Simulation summary

* Mn2CoCuSe4 (I-4, No. 82): r2SCAN net magnetic moment 0.8 μB per atom
* SrYb2F6 (P-3m1): PBE net magnetic moment 0.0 μB per atom
* rock-salt SnS (Fm-3m, No. 225): HSEsol net magnetic moment 0.0 μB per atom
* YAlO3 (Pmc21): r2SCAN net magnetic moment 0.0 μB per atom
* GdRbCl4 (P-1, No. 2): r2SCAN net magnetic moment 1.2 μB per atom
* WCoSi (Pnma): r²SCAN+rVV10 net magnetic moment 0.0 μB per atom
* AgInSnS4 (Imma): r²SCAN+rVV10 net magnetic moment 0.0 μB per atom
* Ag3Sb (Pmmn, No. 59): PBEsol net magnetic moment 0.0 μB per atom